First-principles data

1. YbRu3B2 (P6/mmm): r²SCAN net magnetization 0.1 μB/atom
2. Sr2Cu3O5 (Cmmm): r²SCAN net magnetization 0.0 μB/atom